First-principles data

Crystal; Space group; System; Functional; Remark; Result
cubic CoNi₃Si₈(111) slab; Pm-3m; -; r2SCAN meta-GGA; on (111), O next to Si, H to Ni; "dissociation barrier of adsorbed H₂O (r2SCAN) 0.46 eV; dissociative adsorption barrier of gas-phase H₂O (r2SCAN) 0.19 eV; r2SCAN transition-state energy for H₂O dissociation 0.19 eV"
cubic Nb(110) slab; Im-3m; -; r2SCAN meta-GGA; on (110); "dissociation barrier of adsorbed H₂O (r2SCAN) 0.12 eV; adsorption energy ΔE_ads of H₂O dissociated into neighboring fragments, calculated with r2SCAN -3.09 eV; r2SCAN transition-state energy for H₂O dissociation -0.48 eV"
orthorhombic LuPtB₃(131) slab; Cmcm; -; r2SCAN meta-GGA; on (131), O next to Lu, H to B and Lu; "dissociation barrier of adsorbed H₂O (r2SCAN) 0.17 eV; r2SCAN transition-state energy for H₂O dissociation -0.84 eV; adsorption energy ΔE_ads of H₂O dissociated into neighboring fragments, calculated with r2SCAN -2.20 eV"
GaVO2; R-3m; (0001) surface; r2SCAN meta-GGA; on (0001), next to Ga; "dissociation barrier of adsorbed H₂O (r2SCAN) 0.77 eV; dissociative adsorption barrier of gas-phase H₂O (r2SCAN) 0.34 eV; adsorption energy ΔE_ads of H₂O dissociated into neighboring fragments, calculated with r2SCAN -0.86 eV; r2SCAN transition-state energy for H₂O dissociation 0.34 eV"
B1 TaC(100) slab; -; -; r2SCAN meta-GGA; on (100), O next to Ta, H to C and Ta; "dissociation barrier of adsorbed H₂O (r2SCAN) 0.61 eV; r2SCAN transition-state energy for H₂O dissociation -0.02 eV"
hexagonal Ti₁₂Tl₅C₈(0001) slab; P-6m2; -; r2SCAN meta-GGA; on (0001), next to Tl; "dissociation barrier of adsorbed H₂O (r2SCAN) 1.55 eV; dissociative adsorption barrier of gas-phase H₂O (r2SCAN) 1.42 eV; adsorption energy ΔE_ads of H₂O dissociated into neighboring fragments, calculated with r2SCAN 0.95 eV; r2SCAN transition-state energy for H₂O dissociation 1.42 eV"
rhombohedral ordered W₀.₈₇₅Mo₀.₁₂₅(01-12) slab; R-3m; -; r2SCAN meta-GGA; on (01−12), next to Mo and W; "dissociation barrier of adsorbed H₂O (r2SCAN) 0.45 eV; adsorption energy ΔE_ads of H₂O dissociated into neighboring fragments, calculated with r2SCAN -1.90 eV; r2SCAN transition-state energy for H₂O dissociation -0.21 eV"
Ta4Ag3Al4C2; Pm; (001) surface; r2SCAN meta-GGA; on the AgAl side of (001), next to Al; "dissociation barrier of adsorbed H₂O (r2SCAN) 0.50 eV; adsorption energy ΔE_ads of H₂O dissociated into neighboring fragments, calculated with r2SCAN -1.12 eV; r2SCAN transition-state energy for H₂O dissociation -0.01 eV"
Pt8Al; Cmmm; (191) surface; r2SCAN meta-GGA; on (191), O next to Al, H to Pt; "dissociation barrier of adsorbed H₂O (r2SCAN) 0.44 eV; adsorption energy ΔE_ads of H₂O dissociated into neighboring fragments, calculated with r2SCAN -0.79 eV; r2SCAN transition-state energy for H₂O dissociation -0.32 eV"
orthorhombic Ca₂BiRu₂O₇(100) slab; Cmc2₁; -; r2SCAN meta-GGA; on the O side of (100), O next to Ru, H to O and Ru; "dissociation barrier of adsorbed H₂O (r2SCAN) 0.36 eV; r2SCAN transition-state energy for H₂O dissociation -0.58 eV"
tetragonal Ta₂WAu(110) slab; P4/nmm; -; r2SCAN meta-GGA; on (110), O next to Ta, H to Ta and W; "dissociation barrier of adsorbed H₂O (r2SCAN) 0.49 eV; r2SCAN transition-state energy for H₂O dissociation -0.55 eV"
hexagonal ScNiB₃(0001) slab; P-6m2; -; r2SCAN meta-GGA; on the second side of (0001), next to Ni; "dissociation barrier of adsorbed H₂O (r2SCAN) 0.43 eV; r2SCAN transition-state energy for H₂O dissociation -0.3 eV; adsorption energy ΔE_ads of H₂O dissociated into neighboring fragments, calculated with r2SCAN -1.74 eV"
tetragonal W₂Si(211) slab; I4/mcm; -; r2SCAN meta-GGA; on (211), next to W; "dissociation barrier of adsorbed H₂O (r2SCAN) 0.51 eV; r2SCAN transition-state energy for H₂O dissociation -0.54 eV; adsorption energy ΔE_ads of H₂O dissociated into neighboring fragments, calculated with r2SCAN -2.41 eV"
orthorhombic Ti₄ZnN₂(130) slab; Cmcm; -; r2SCAN meta-GGA; on (130), next to Ti; "dissociation barrier of adsorbed H₂O (r2SCAN) 0.33 eV; adsorption energy ΔE_ads of H₂O dissociated into neighboring fragments, calculated with r2SCAN -2.54 eV; r2SCAN transition-state energy for H₂O dissociation -0.56 eV"
W6GeSi; P4mm; (001) surface; r2SCAN meta-GGA; on the Si side of (001), nearest to Si; "dissociation barrier of adsorbed H₂O (r2SCAN) 0.22 eV; r2SCAN transition-state energy for H₂O dissociation -0.03 eV"
Na2P; P-6m2; (0001) surface; r2SCAN meta-GGA; on the first side of (0001), O next to Na, H to Na and P; "dissociation barrier of adsorbed H₂O (r2SCAN) 0.22 eV; r2SCAN transition-state energy for H₂O dissociation -0.67 eV"
Nd6O7Se2; P-3m1; (01-13) surface; r2SCAN meta-GGA; on (01−13), O next to Nd, H to Nd and O; "dissociation barrier of adsorbed H₂O (r2SCAN) 0.06 eV; r2SCAN transition-state energy for H₂O dissociation -0.75 eV"
rhombohedral Ca₃Si₈H(0001) slab; R-3m; -; r2SCAN meta-GGA; on (0001), O next to Ca, H to Ca and Si; "dissociation barrier of adsorbed H₂O (r2SCAN) 0.53 eV; r2SCAN transition-state energy for H₂O dissociation -0.02 eV"
TiNi2Pt10Zn3; P4/mmm; (101) surface; r2SCAN meta-GGA; on the TiNiPt5Zn side of (101), O next to Ti, H to Pt and Ti; "dissociation barrier of adsorbed H₂O (r2SCAN) 0.40 eV; r2SCAN transition-state energy for H₂O dissociation -0.65 eV"
Ir4Ge5; P-4c2; (112) surface; r2SCAN meta-GGA; on (112), nearest to Ge and Ir; "dissociation barrier of adsorbed H₂O (r2SCAN) 0.66 eV; r2SCAN transition-state energy for H₂O dissociation -0.04 eV; adsorption energy ΔE_ads of H₂O dissociated into neighboring fragments, calculated with r2SCAN -0.78 eV"
orthorhombic MgIrGe(101) slab; Pnma; -; r2SCAN meta-GGA; on (101), nearest to Ir and Mg; "dissociation barrier of adsorbed H₂O (r2SCAN) 0.42 eV; r2SCAN transition-state energy for H₂O dissociation -0.72 eV; adsorption energy ΔE_ads of H₂O dissociated into neighboring fragments, calculated with r2SCAN -1.66 eV"
NiPd4Pt8Al; Amm2; (117) surface; r2SCAN meta-GGA; on the second side of (117), O next to Al, H to Pt; "dissociation barrier of adsorbed H₂O (r2SCAN) 0.48 eV; r2SCAN transition-state energy for H₂O dissociation -0.21 eV; adsorption energy ΔE_ads of H₂O dissociated into neighboring fragments, calculated with r2SCAN -0.78 eV"
hexagonal CrIr₃(0001) slab; P6₃/mmc; -; r2SCAN meta-GGA; on the second side of (0001), nearest to Cr and Ir; "dissociation barrier of adsorbed H₂O (r2SCAN) 0.66 eV; adsorption energy ΔE_ads of H₂O dissociated into neighboring fragments, calculated with r2SCAN -0.75 eV; r2SCAN transition-state energy for H₂O dissociation -0.05 eV"
WIr; Pmma; (001) surface; r2SCAN meta-GGA; on the W side of (001), O next to W, H to Ir and W; "dissociation barrier of adsorbed H₂O (r2SCAN) 0.31 eV; r2SCAN transition-state energy for H₂O dissociation -0.64 eV; adsorption energy ΔE_ads of H₂O dissociated into neighboring fragments, calculated with r2SCAN -1.92 eV"
Cu2GaS3; Fdd2; (010) surface; r2SCAN meta-GGA; on the CuGaS2 side of (010), nearest to Ga and S; "dissociation barrier of adsorbed H₂O (r2SCAN) 0.82 eV; r2SCAN transition-state energy for H₂O dissociation -0.14 eV; adsorption energy ΔE_ads of H₂O dissociated into neighboring fragments, calculated with r2SCAN -0.45 eV"
Ta2NbC2S; P63/mmc; (0001) surface; r2SCAN meta-GGA; on (0001), next to Ta; "dissociation barrier of adsorbed H₂O (r2SCAN) 0.91 eV; r2SCAN transition-state energy for H₂O dissociation -0.57 eV; adsorption energy ΔE_ads of H₂O dissociated into neighboring fragments, calculated with r2SCAN -1.83 eV"
Ni3Be2; I4/mmm; (001) surface; r2SCAN meta-GGA; on the first side of (001), nearest to Ni; "dissociation barrier of adsorbed H₂O (r2SCAN) 0.45 eV; r2SCAN transition-state energy for H₂O dissociation -0.09 eV; adsorption energy ΔE_ads of H₂O dissociated into neighboring fragments, calculated with r2SCAN -1.17 eV"
monoclinic Zr₅MoN₆(10-1) slab; C2/m; -; r2SCAN meta-GGA; on (10−1), O next to Zr, H to N and Zr; "dissociation barrier of adsorbed H₂O (r2SCAN) 0.13 eV; r2SCAN transition-state energy for H₂O dissociation -0.71 eV"
Ti2InN; P63/mmc; (10-10) surface; r2SCAN meta-GGA; on (10−10), next to Ti; "dissociation barrier of adsorbed H₂O (r2SCAN) 0.47 eV; r2SCAN transition-state energy for H₂O dissociation -0.34 eV; adsorption energy ΔE_ads of H₂O dissociated into neighboring fragments, calculated with r2SCAN -1.67 eV"
cubic CaPt₁₂Zn₃(111) slab; Im-3m; -; r2SCAN meta-GGA; on (111), O next to Ca, H to Pt; "dissociation barrier of adsorbed H₂O (r2SCAN) 0.66 eV; r2SCAN transition-state energy for H₂O dissociation -0.17 eV"
monoclinic Th₃As₅S(001) slab; C2/m; -; r2SCAN meta-GGA; on (001), O next to Th, H to As and Th; "dissociation barrier of adsorbed H₂O (r2SCAN) 0.72 eV; r2SCAN transition-state energy for H₂O dissociation -0.1 eV"
Th2As3S; P21/m; (001) surface; r2SCAN meta-GGA; on (001), O next to Th, H to As and Th; "dissociation barrier of adsorbed H₂O (r2SCAN) 0.75 eV; r2SCAN transition-state energy for H₂O dissociation -0.09 eV"